Computed values

1. Cr3Si-type Mo3Al, at 3 GPa: LDA V/N 14 A^3/atom
2. AuAg2Sb in P-3m1: r2SCAN calculated energy gap 0.0 eV